{"compound": "La2Pd4Sn3Ge", "space_group": "P-4m2", "method": "DFT (r2SCAN)", "plasma frequency [eV]": 4.42, "rms electron group velocity at EF [×10⁵ m/s]": 5.47, "interconnect figure of merit ρλ [×10⁻¹⁶ Ω m²]": 14.7, "minimum unscreened plasma frequency [eV]": 2.85, "max. plasma freq. [eV]": 5.02, "best-axis ρλ [×10⁻¹⁶ Ω m²]": 11.6}
{"compound": "La3CaBa4Te8", "space_group": "R-3m", "method": "r2SCAN+rVV10", "plasma frequency [eV]": 3.19, "rms electron group velocity at EF [×10⁵ m/s]": 6.13, "interconnect figure of merit ρλ [×10⁻¹⁶ Ω m²]": 30.3}
{"compound": "Ga3Ba2Ge5", "space_group": "P-4m2", "method": "DFT (r2SCAN)", "plasma frequency [eV]": 5.52, "rms electron group velocity at EF [×10⁵ m/s]": 10.0, "interconnect figure of merit ρλ [×10⁻¹⁶ Ω m²]": 17.3, "minimum unscreened plasma frequency [eV]": 1.13, "max. plasma freq. [eV]": 6.71, "best-axis ρλ [×10⁻¹⁶ Ω m²]": 11.8}
{"compound": "Bi2Ba6IBr3", "space_group": "C2/m", "method": "r2SCAN+rVV10", "plasma frequency [eV]": 2.53, "rms electron group velocity at EF [×10⁵ m/s]": 5.06, "interconnect figure of merit ρλ [×10⁻¹⁶ Ω m²]": 40.9, "minimum unscreened plasma frequency [eV]": 2.18, "max. plasma freq. [eV]": 2.84, "best-axis ρλ [×10⁻¹⁶ Ω m²]": 33.7}
{"compound": "Co5Mn", "space_group": "P4/mmm", "method": "DFT (r2SCAN)", "plasma frequency [eV]": 6.14, "rms electron group velocity at EF [×10⁵ m/s]": 4.14, "interconnect figure of merit ρλ [×10⁻¹⁶ Ω m²]": 7.69, "minimum unscreened plasma frequency [eV]": 6.11, "max. plasma freq. [eV]": 6.20, "best-axis ρλ [×10⁻¹⁶ Ω m²]": 6.93}
{"compound": "Ta2WMo8", "space_group": "C2/m", "method": "DFT (r2SCAN)", "plasma frequency [eV]": 6.52, "rms electron group velocity at EF [×10⁵ m/s]": 7.65, "interconnect figure of merit ρλ [×10⁻¹⁶ Ω m²]": 9.53, "minimum unscreened plasma frequency [eV]": 6.17, "max. plasma freq. [eV]": 6.77, "best-axis ρλ [×10⁻¹⁶ Ω m²]": 9.10}
{"compound": "CrCl2F4", "space_group": "C2/m", "method": "r2SCAN+rVV10", "plasma frequency [eV]": 2.09, "rms electron group velocity at EF [×10⁵ m/s]": 2.37, "interconnect figure of merit ρλ [×10⁻¹⁶ Ω m²]": 40.5, "minimum unscreened plasma frequency [eV]": 0.11, "max. plasma freq. [eV]": 3.52, "best-axis ρλ [×10⁻¹⁶ Ω m²]": 16.8}
{"compound": "Ga3Ni4Sc2", "space_group": "Cmce", "method": "DFT (r2SCAN)", "plasma frequency [eV]": 3.50, "rms electron group velocity at EF [×10⁵ m/s]": 3.46, "interconnect figure of merit ρλ [×10⁻¹⁶ Ω m²]": 14.9, "minimum unscreened plasma frequency [eV]": 3.11, "max. plasma freq. [eV]": 4.07, "best-axis ρλ [×10⁻¹⁶ Ω m²]": 11.8}
{"compound": "GaPdRhTi", "space_group": "I-4m2", "method": "DFT (r2SCAN)", "plasma frequency [eV]": 2.03, "rms electron group velocity at EF [×10⁵ m/s]": 3.39, "interconnect figure of merit ρλ [×10⁻¹⁶ Ω m²]": 43.3, "minimum unscreened plasma frequency [eV]": 1.62, "max. plasma freq. [eV]": 2.67, "best-axis ρλ [×10⁻¹⁶ Ω m²]": 26.7}
{"compound": "In8RhCe2", "space_group": "P4/mmm", "method": "DFT (r2SCAN)", "plasma frequency [eV]": 3.39, "rms electron group velocity at EF [×10⁵ m/s]": 4.61, "interconnect figure of merit ρλ [×10⁻¹⁶ Ω m²]": 22.0, "minimum unscreened plasma frequency [eV]": 2.36, "max. plasma freq. [eV]": 3.80, "best-axis ρλ [×10⁻¹⁶ Ω m²]": 18.2}
{"compound": "Ag5PdSr6", "space_group": "Cmmm", "method": "DFT (r2SCAN)", "plasma frequency [eV]": 5.00, "rms electron group velocity at EF [×10⁵ m/s]": 6.15, "interconnect figure of merit ρλ [×10⁻¹⁶ Ω m²]": 13.1, "minimum unscreened plasma frequency [eV]": 4.92, "max. plasma freq. [eV]": 5.12, "best-axis ρλ [×10⁻¹⁶ Ω m²]": 12.4}
{"compound": "TiZr4Hf2", "space_group": "C2/m", "method": "DFT (r2SCAN)", "plasma frequency [eV]": 3.80, "rms electron group velocity at EF [×10⁵ m/s]": 3.03, "interconnect figure of merit ρλ [×10⁻¹⁶ Ω m²]": 10.9, "minimum unscreened plasma frequency [eV]": 3.36, "max. plasma freq. [eV]": 4.35, "best-axis ρλ [×10⁻¹⁶ Ω m²]": 8.36}